- bare Cu2O(111), ordered monolayer of the amine C10H6F17N (R-NH2 → RNH2*, R = 1H,1H,2H,2H-perfluorodecyl), 3.23 molecules per nm², 1 per cell: r2SCAN+rVV10 on rev-vdW-DF2 geometries (remark: not checked against measurements; a non-stoichiometric surface may be more stable; includes a rearrangement of the surface) reaction energy per molecule (from the uncoated surface and the gas, negative if favourable) -2.57 eV
- (001) face of bare monoclinic WO$_3$, ordered monolayer of the carboxylic acid C9H18O2 (R-COOH → RCOO* + H*, R = octyl, H* on a surface anion), 1.84 molecules per nm², 1 per cell: rev-vdW-DF2 (remark: not checked against measurements; protons moved, so the layer isn't quite the equation's product) reaction energy per molecule (from the uncoated surface and the gas, negative if favourable) -1.79 eV, reaction energy per area (from the uncoated surface and the gas, negative if favourable) -3.3 eV/nm²
- (001) face of bare monoclinic HfO$_2$, ordered monolayer of the phosphonic acid C11H25O4P (R-PO(OH)2 → RPO3H* + H*, R = 11-hydroxyundecyl, H* on a surface anion), 2.53 molecules per nm², 2 per cell: rev-vdW-DF2 (remark: not checked against measurements; protons moved, so the layer isn't quite the equation's product; includes a rearrangement of the surface) reaction energy per molecule (from the uncoated surface and the gas, negative if favourable) -4.59 eV, reaction energy per area (from the uncoated surface and the gas, negative if favourable) -11.6 eV/nm²
- pristine W(110), ordered monolayer of the thiol C12H10S (R-SH → RS* + ½ H2, R = biphenyl-4-yl), 3.54 molecules per nm², 1 per cell: r2SCAN+rVV10 on rev-vdW-DF2 geometries (remark: not checked against measurements) reaction energy per molecule (from the uncoated surface and the gas, negative if favourable) -3.38 eV, work function of the uncoated surface 5.01 eV
- pristine Cu(111), ordered monolayer of the carboxylic acid C12H22O2 (R-COOH → RCOO* + ½ H2, R = undec-10-enyl), 4.55 molecules per nm², 1 per cell: rev-vdW-DF2 (remark: not checked against measurements) reaction energy per molecule (from the uncoated surface and the gas, negative if favourable) -1.41 eV, reaction energy per area (from the uncoated surface and the gas, negative if favourable) -6.4 eV/nm², work function of the uncoated surface 5.06 eV
- 4H-SiC(0001), with one OH on each top Si atom, ordered monolayer of the silanetriol C18H40O3Si (O-H* + R-Si(OH)3 → O-Si(OH)2R* + H2O, R = octadecyl), 3.49 molecules per nm², 2 per cell: optB88-vdW on rev-vdW-DF2 geometries (remark: not checked against measurements; on the hexagonally stacked one of this polytype's two terraces; the silanes aren't cross-linked; a proton has passed between the heads, so the equation gives their average form) reaction energy per molecule (from the uncoated surface and the gas, negative if favourable) -2.58 eV
- pristine Mo(110), ordered monolayer of the amine C6H7N (R-NH2 → RNH2*, R = phenyl), 4.77 molecules per nm², 2 per cell: optB88-vdW on rev-vdW-DF2 geometries (remark: not checked against measurements) reaction energy per molecule (from the uncoated surface and the gas, negative if favourable) -1.20 eV
- pristine Co(0001), ordered monolayer of the sulfonic acid C8H18O3S (R-SO3H → RSO3* + ½ H2, R = octyl), 4.76 molecules per nm², 1 per cell: BEEF-vdW on rev-vdW-DF2 geometries (remark: not checked against measurements) reaction energy per molecule (from the uncoated surface and the gas, negative if favourable) -1.33 eV, work function of the uncoated surface 5.14 eV
- pristine (0001) face of the α polymorph of Al$_2$O$_3$, ordered monolayer of the phosphonic acid C4H11O3P (R-PO(OH)2 → RPO3H* + H*, R = butyl, H* on a surface anion), 2.56 molecules per nm², 1 per cell: rev-vdW-DF2 (remark: not checked against measurements; protons moved, so the layer isn't quite the equation's product; includes a rearrangement of the surface) reaction energy per molecule (from the uncoated surface and the gas, negative if favourable) -4.59 eV, reaction energy per area (from the uncoated surface and the gas, negative if favourable) -11.7 eV/nm²
- pristine Rh(111), ordered monolayer of the phosphonic acid C12H27O3P (R-PO(OH)2 → RPO3H* + ½ H2, R = dodecyl), 3.22 molecules per nm², 1 per cell: rev-vdW-DF2 (remark: not checked against measurements) reaction energy per molecule (from the uncoated surface and the gas, negative if favourable) -2.38 eV, reaction energy per area (from the uncoated surface and the gas, negative if favourable) -7.7 eV/nm², work function of the uncoated surface 5.46 eV
- pristine Ru(0001), ordered monolayer of the carboxylic acid C12H24O2 (R-COOH → RCOO* + ½ H2, R = undecyl), 3.97 molecules per nm², 1 per cell: r2SCAN+rVV10 on rev-vdW-DF2 geometries (remark: not checked against measurements) reaction energy per molecule (from the uncoated surface and the gas, negative if favourable) -2.30 eV, work function of the uncoated surface 5.17 eV
- pristine Ag(111), ordered monolayer of the thiol C12H10S (R-SH → RS* + ½ H2, R = biphenyl-4-yl), 4.63 molecules per nm², 2 per cell: optB88-vdW on rev-vdW-DF2 geometries (remark: not checked against measurements; without the metal adatoms that real thiolates bind) reaction energy per molecule (from the uncoated surface and the gas, negative if favourable) -1.61 eV
- bare monoclinic ZrO2(-111), ordered monolayer of the amine C4H11N (R-NH2 → RNH2*, R = butyl), 4.51 molecules per nm², 2 per cell: rev-vdW-DF2 (remark: not checked against measurements) reaction energy per molecule (from the uncoated surface and the gas, negative if favourable) -1.30 eV, reaction energy per area (from the uncoated surface and the gas, negative if favourable) -5.9 eV/nm²
- (0001) plane of low quartz (α-SiO$_2$) with a silanol number of 9.7 OH/nm² (all geminal), ordered monolayer of the aminosilane C12H29NSi (O-H* + R-SiMe2(NMe2) → O-SiMe2R* + HNMe2, R = octyl), 1.95 molecules per nm², 2 per cell: optB88-vdW on rev-vdW-DF2 geometries (remark: not checked against measurements) reaction energy per molecule (from the uncoated surface and the gas, negative if favourable) -1.37 eV
- bare anatase TiO$_2$(101) slab, ordered monolayer of the phosphonic acid C10H6F17O3P (R-PO(OH)2 → RPO3H* + H*, R = 1H,1H,2H,2H-perfluorodecyl, H* on a surface anion), 2.07 molecules per nm², 2 per cell: BEEF-vdW on rev-vdW-DF2 geometries (remark: not checked against measurements) reaction energy per molecule (from the uncoated surface and the gas, negative if favourable) -2.34 eV
- Si(111) surface whose outermost atoms are each bonded to one terminal H, ordered monolayer of the alkyne C6H10 (Si-H* + R-C≡CH → Si-CH=CHR*, R = butyl), 5.21 molecules per nm², 2 per cell: BEEF-vdW on rev-vdW-DF2 geometries (remark: not checked against measurements) reaction energy per molecule (from the uncoated surface and the gas, negative if favourable) -1.61 eV
- clean (100) facet of TiN, ordered monolayer of the amine C12H27N (R-NH2 → RNH2*, R = dodecyl), 4.48 molecules per nm², 2 per cell: rev-vdW-DF2 (remark: not checked against measurements) reaction energy per molecule (from the uncoated surface and the gas, negative if favourable) -1.76 eV, reaction energy per area (from the uncoated surface and the gas, negative if favourable) -7.9 eV/nm², work function of the uncoated surface 3.19 eV
- bare Au(111), ordered monolayer of the alkyne C10H18 (R-C≡CH → RCC* + ½ H2, R = octyl), 4.58 molecules per nm², 1 per cell: rev-vdW-DF2 (remark: not checked against measurements; without the herringbone reconstruction) reaction energy per molecule (from the uncoated surface and the gas, negative if favourable) -0.42 eV, reaction energy per area (from the uncoated surface and the gas, negative if favourable) -1.9 eV/nm², work function of the uncoated surface 5.44 eV